Calculated properties

ZnMg$_2$Si$_3$N$_6$(010) (space group Cm), t$_{film}$ = 13.8 Å by r²SCAN => EA 3.00 eV
TaTi (space group Pm-3m) by PW91 => near-Fermi-level density of states (DOS, window half-width ≈ 0.2 eV) 2.067 states/eV per atom, mean carrier speed at the Fermi energy 3.606 10⁵ m/s
Si2N2O (space group Cmc21), Ge substituting for Si, 1 in 12 by r²SCAN (remark: doubtful) => substitutional energy 3.03 eV
iridium platinum silicide (IrPtSi$_2$) (space group P2$_1$/m), neutral Si antisite on the Ir site (SiIr), 32-atom supercell, referenced to the pure elements by GGA-PBEsol => E$_f$ 2.91 eV
Mn-Fe-Co compound Mn$_2$Fe$_2$Co (space group C2/m), (100) slab, t$_{film}$ = 17.2 Å by r²SCAN => work function 4.04 eV
spinel cadmium gallium oxide (space group Fd$\bar{3}$m) by MACE-MPA-0+D3(BJ) (machine-learned potential) => bulk modulus B$_0$ 158 GPa
In$_2$Al$_2$BP$_5$(010) (space group Cm), t$_{film}$ = 5.8 Å by LDA => EA 5.12 eV
SnO (space group Pnma), sheet, 1 layer by rVV10 => cleaving energy 0.38 J/m²